a C dangling bond (backed by three Si) near the interface of SiO2 on the polar faces of 4H-SiC, 0.8 Å into the 4H-SiC from interface 2, the C face, (000-1), of 4H-SiC against SiO2, total charge 0, reaction: C-H → bare C + H in a nearby bond by r2SCAN + transition-state theory with a kT/h prefactor (remark: one path at one site in one model; the same calculation in HSE06 missed its lab check) -> decadic logarithm of the forward rate constant in 1/s, corrected for zero-point energy, at 125 °C -30.5, decadic logarithm of the forward rate constant in 1/s, corrected for zero-point energy, at 400 °C -12.5
a regular Si-Si bond near the interface of SiO2 on Si(001) (model 3), 1.6 Å into the Si from interface 1, total charge 0, reaction: Si-Si + H2O → Si-OH + H-Si by RPBE + transition-state theory with a kT/h prefactor (remark: one path at one site in one model; may include a change elsewhere in the stack; not checked against measurements) -> decadic logarithm of the forward rate constant in 1/s, corrected for zero-point energy, at 125 °C -22.4, decadic logarithm of the forward rate constant in 1/s, corrected for zero-point energy, at 400 °C -7.7, log10(k_reverse [s⁻¹]) at 125 °C, incl. ZPE -25.4, log10(k_reverse [s⁻¹]) at 400 °C, incl. ZPE -9.5
SiO2/Si0.75Ge0.25(110) strained to Si, Si dangling bond (backed by three Si, a centre of the Pb family) near the interface, 0.7 Å into the Si0.75Ge0.25 from interface 2, total charge +1, reaction: Si-H + H in a bond of the channel → bare Si + H2 by HISS + transition-state theory with a kT/h prefactor (remark: one path at one site in one model; the H2 is bound to the site; an end point may not be fully relaxed; the same calculation in HSE06 missed its lab check) -> decadic logarithm of the forward rate constant in 1/s, corrected for zero-point energy, at 125 °C 1.1, decadic logarithm of the forward rate constant in 1/s, corrected for zero-point energy, at 400 °C 6.1, log10(k_reverse [s⁻¹]) at 125 °C, incl. ZPE 4.1, log10(k_reverse [s⁻¹]) at 400 °C, incl. ZPE 7.9